First-principles data

HSE run on RhPt5(100) slab (Cmmm), 7.8 Å thick layer finished: near-Fermi-level density of states (DOS, window half-width ≈ 0.2 eV) = 1.024 states/eV per atom
HSE12 run on HgZn2Te3(100) slab (I-4m2), 8.8 Å thick layer (remark: doubtful: it includes the strain energy of another functional's geometry) finished: surface formation energy = 0.2 J/m2
HSE run on InBiO2 (R-3m), (11-20) surface, 8.4 Å film finished: E_vac − E_F = 3.8 eV
DFT-LDA run on zinc-blende CdS, silicon atom occupying a cadmium lattice site (Si_{Cd}), 1 of 16 replaced (remark: doubtful: it includes the strain energy of another functional's geometry) finished: ΔE_sub = 2.1 eV
HSE run on CuMnTe2 (P-4m2), neutral copper-on-manganese antisite defect (Cu_{Mn}), 32-site supercell finished: net magnetic moment of the simulation cell (spin only) = 26 μ_B, largest local spin magnetic moment μ_spin = 4.483 μ_B
HSE run on Sr2CoCuP2 (P-6m2), neutral vacant strontium site (Va_{Sr}), 24-atom supercell, elemental reference states (remark: doubtful: it includes the strain energy of another functional's geometry) finished: formation enthalpy = 0.7 eV
r²SCAN run on TaCr3S8 (R-3m), neutral interstitial chromium (Cr_{i}), 24-atom supercell, elemental reference states finished: formation enthalpy = -3.0 eV
HSE run on G-phase Ti6Ni7Al16, silicon atom occupying an aluminum lattice site (Si_{Al}) (12-fold site), 1 of 16 replaced finished: ΔE_sub = -0.4 eV
HSE run on YbAl2Si2(11-20) slab (P-3m1), 4.1 Å thick layer finished: ionization potential = 4.6 eV
SOGGA run on MnP-type IrSi(110) slab (Pnma), 5.6 Å thick layer finished: near-Fermi-level density of states (DOS, window half-width ≈ 0.2 eV) = 0.599 states/eV per atom
SevenNet-0 (machine-learned potential) run on TaNi5 (P2/m) finished: volume per atom = 12 Å^3/atom
r²SCAN run on VMo4(100) slab (C2/m), 18.9 Å thick layer finished: near-Fermi-level density of states (DOS, window half-width ≈ 0.2 eV) = 0.637 states/eV per atom
PET-OMat-S (machine-learned potential) run on Ca4Ir4Ru3Au (P2/m) finished: Θ_D (elastic) = 261.0 K
SevenNet-0+D3(BJ) (machine-learned potential) run on Sb4STe5 (Cm) finished: lowest Γ-point phonon frequency excluding acoustic modes (imaginary reported as negative) = 22.90 cm^-1
optB88-vdW run on PtInF6 (C2/m) finished: volume per atom = 14 Å^3/atom
r²SCAN+rVV10 run on YCu2As2 (P-3m1) finished: near-Fermi-level density of states (DOS, window half-width ≈ 0.4 eV) = 0.439 states/eV per atom